Computed values

We ran r²SCAN+rVV10 on a C atom (in C5H4F3O2, which has no bond to the surface; bonded to 3 F and C) of reacted trifluoroacetylacetone (enol) (split into C5H4F3O2 (with no bond to the surface) and H (on N)) on β-Si3N4(0001) with 6.0 NH2 and 6.0 NH per nm² (coverage 0.67 per nm²) (remark: other products may be lower) and found that its shortest bond length C-F is 1.34 Å, its longest bond length C-F is 1.36 Å, its bond length C-C is 1.55 Å and its height above the adsorbate-free surface's top heavy atom is 3.1 Å.